Calculated properties

r2SCAN+rVV10 gives a surface F atom (bonded to Al, and to Ti of the adsorbate; 0.2 Å below the adsorbate-free surface's top heavy atom; one of 2 alike) beside intact adsorbed TiCl4 on AlN(0001) with 0.75 F per top-layer Al atom (coverage 1.00 per nm²) (remark: the slab has an unscreened polarization field; a bond of the surface opens) a F–Al bond length of 1.72 angstrom and a bond length between surface F and adsorbate Ti of 2.02 angstrom.